* Mg5Pt4Zn4 [I4/m]: r2SCAN meta-GGA NN Pt–Zn separation 2.55 Å, NN Mg–Pt separation 2.61 Å
* Ba3Zn2Ga3 [C2/m]: r2SCAN meta-GGA wavelength of the dip in reflectivity 440 nm, R at the reflectance dip 37 %
* Ba3Ag4Al4 [Cmcm]: r2SCAN meta-GGA n(Ba 5p) per atom summed over filled states 6.0, occupied Ba 5p band center relative to the Fermi level -14.33 eV, n(Ag 4d) per atom summed over filled states 9.8, occupied Ag 4d band center relative to the Fermi level -5.40 eV, n(Al 3p) per atom summed over filled states 2.8, occupied Al 3p band center relative to the Fermi level -2.58 eV
* Ba4CaSe5 [R-3m]: r2SCAN+rVV10 bulk elastic modulus 43 GPa
* Hf2Pd2AlSb [I-42d]: r2SCAN meta-GGA cell volume per atom 20.3 A^3/atom
* Ba3Mg2In4 [C2/m]: r2SCAN meta-GGA plasma frequency ω_p 2.31 eV, Fermi-surface rms average of v_F 3.22 ×10⁵ m/s, product of electrical resistivity ρ and carrier mean free path λ 35.3 ×10⁻¹⁶ Ω m², lowest plasma frequency ω_p 1.74 eV, largest principal value of ω_p 2.76 eV, ρ_0λ along the best axis 24.9 ×10⁻¹⁶ Ω m²
* LiCrV(P2O7)2 [P1]: r2SCAN+U cell volume per atom 12.0 A^3/atom
* RbHgPuSe3 [Cmcm]: r2SCAN+rVV10 formation energy from the elements -1.31 eV atom⁻¹
* LaRh2IrAl4 [R-3m]: r2SCAN meta-GGA product of resistivity and electron mean free path along the least favourable axis 66.7 ×10⁻¹⁶ Ω m²
* UGa2 [P6/mmm]: r2SCAN meta-GGA n(Ga 4p) per atom summed over filled states 2.1, occupied Ga 4p band center relative to the Fermi level -2.75 eV
* Sc3FeCo8 [R3m]: r2SCAN meta-GGA J_s 0.98 T, P(E_F) -66 %
* Ba2CuZn3 [Fmmm]: r2SCAN meta-GGA DOS at E_F 0.59 per eV per atom
* CsRb2OsBr8 [P-1]: HSE06 hybrid DFT computed minimum direct band gap 0.32 eV
* Y3Rh2AuIn3 [P-62m]: r2SCAN meta-GGA formation energy from the elements -0.82 eV atom⁻¹
* FeSb (iron monoantimonide) [Pmma]: r2SCAN+rVV10 net spin magnetic moment including spin–orbit interaction 2.65 μB per formula unit
* orthopyroxene-type cobalt(II) metasilicate: r2SCAN+U ∂E_g/∂p -22.0 meV/GPa, computed V(dE_g/dV) 2.27 eV, computed slope of the minimum direct gap vs. ln(V/V_0) 1.98 eV, fractional change in magnetic moment per fractional change in volume 0.01, bulk modulus B 103 GPa
* Y4Rh4Ga [C2/m]: r2SCAN meta-GGA colour parameter L* 77, a* value 1, CIE b* 0.00, CIELAB chroma C* 1
* ScMoF6 [Fm-3m]: r2SCAN+U quadrupole asymmetry parameter for fluorine 0.00
* Ba2Mg4ZnIn3 [P-4m2]: r2SCAN meta-GGA reflectivity (450 nm) 52 %, reflectivity (550 nm) 48 %, reflectivity (633 nm) 48 %, reflectivity (650 nm) 48 %
* ScOCl (scandium oxide chloride) [Pmmn]: r2SCAN+rVV10 shear modulus μ 27.2 GPa, elastic modulus (E) 66.6 GPa, Poisson ratio 0.22, density 2.90 g/cm3, bulk modulus B 27.0 GPa, A^U 4.8
* C6H5FN2O4 [Pc]: r2SCAN+rVV10 shifted to the HSE06 gap long-wavelength index of refraction 1.62, ion-clamped dielectric constant 2.64, RI at 589 nm 1.66, optical birefringence (λ → ∞) 0.325, optical birefringence at 589 nm 0.369, Abbe coefficient 26
* ZrNbNiSi2 [C2/m]: r2SCAN meta-GGA NN Ni–Si separation 2.25 Å, NN Nb–Si separation 2.63 Å, NN Zr–Si separation 2.74 Å
* Y3NiSn7 [Amm2]: r2SCAN meta-GGA average net Bader charge per Y atom 1.57 e, average net Bader charge per Ni atom -0.66 e, average net Bader charge per Sn atom -0.58 e
* orthorhombic Ga2Se3 [Imm2]: HSE06 hybrid DFT computed E_gap 1.60 eV [lab value: Ga2Se3 (β, Cc): band gap = 2.04 eV (77 K, indirect, electroabsorption)]
* Hf4InGe7 [I-4m2]: r2SCAN meta-GGA PDOS(E_F) of hafnium 5d orbitals per eV per atom of Hf 0.38, PDOS(E_F) of indium 5s orbitals per eV per atom of In 0.011, PDOS(E_F) of indium 5p orbitals per eV per atom of In 0.12, PDOS(E_F) of germanium 4s orbitals per eV per atom of Ge 0.026, PDOS(E_F) of germanium 4p orbitals per eV per atom of Ge 0.13
* Cs2CeCl8 [C2/m]: r2SCAN+rVV10 shifted to the HSE06 gap refractive index (589 nm, 3° from c) 1.74, index of refraction for b-polarized light (589 nm) 1.75, n(589 nm) nearly ⊥ bc 1.92
* Cr3N2 [I4/mmm]: r2SCAN meta-GGA σ_abs/V for a small spherical nanoparticle in water at λ = 400–700 nm 14 μm²/μm³, σ_abs/V for a small spherical nanoparticle in water at λ = 700–1350 nm 5.2 μm²/μm³
* Rb2Y2Te3S [P3m1]: r2SCAN+rVV10 effective hole mass parallel to the ab plane 0.40 m0
* BaCa2SnI8 [P2/m]: r2SCAN+rVV10 occupied I 5p band center relative to the valence band maximum -1.72 eV
* V3Ir2Pt3 [Immm]: r2SCAN meta-GGA mean atoms-in-molecules (AIM) basin volume for V 9.4 Å^3, mean atoms-in-molecules (AIM) basin volume for Ir 16.0 Å^3, mean atoms-in-molecules (AIM) basin volume for Pt 18.1 Å^3
* Mg6InBi [P4/mmm]: r2SCAN meta-GGA Bi quadrupolar coupling magnitude 34.3 MHz, frequency of the uppermost Bi NQR line 5.72 MHz
* AcC2 [I4/mmm]: r2SCAN meta-GGA distance between nearest carbon atoms 1.29 Å, NN Ac–C separation 2.76 Å